[r2SCAN + T-matrix and Boltzmann transport] 3C-silicon carbide (F-43m), Nb(C), charge state +3, off-site Nb (interstitial–vacancy-like), free-carrier scattering neglected, defect concentration 1×10²⁰ cm⁻³ (remark: this method missed its lab check on dopants that give free carriers; the defect's scattering is probably a little low): mean inverse phonon lifetime at 2 THz from defect-induced force-constant changes alone = 0.55 ns⁻¹, mean inverse phonon lifetime at 3 THz from defect-induced force-constant changes alone = 3.4 ns⁻¹, mean inverse phonon lifetime at 4 THz from defect-induced force-constant changes alone = 16 ns⁻¹, mean inverse phonon lifetime at 6 THz from defect-induced force-constant changes alone = 290 ns⁻¹, mean inverse phonon lifetime at 8 THz from defect-induced force-constant changes alone = 220 ns⁻¹, mean inverse phonon lifetime at 12 THz from defect-induced force-constant changes alone = 210 ns⁻¹